DFT results

r2SCAN molecular dynamics gives the recoil ejection of HfS from the surface of monoclinic HfO2(-111), initially bare, with O replaced by S at 5.3 per nm² (one trajectory at a recoil energy of 19.02 eV, collective outward-normal kick to HfS including bridging ligands, 3 Hf-O, 2 Hf-S and 1 S-Hf surface bonds, Hf 1.44 Å below the highest atom, 1.31 nm² cell, 0 K, departing species defined as the kicked atoms and any ligands hanging on them, excluding any that split off) (remark: may be off, as the trajectory didn't conserve energy well) a maximum backward pull on the departing fragment of 5.29 eV/Å and a vertical rise of the escaping fragment at the force maximum of 0.66 Å.
r2SCAN molecular dynamics gives the recoil ejection of Cu from the surface of initially bare Cu(111), then modified (added H: 27.3 per nm²) (kick along the outward normal to the Cu atom, which has 9 Cu-Cu and 4 Cu-H bonds to the surface and lies 0.98 Å below the highest atom, 0.66 nm² cell at 0 K, one trajectory after a recoil of 6.027 eV, the departing fragment being the kicked atoms with any ligands that hung on them, less any that have broken away) (remark: may be off, as the trajectory didn't conserve energy well) a maximum backward pull on the departing fragment of 2.19 eV/Å and a vertical rise of the escaping fragment at the force maximum of 2.05 Å.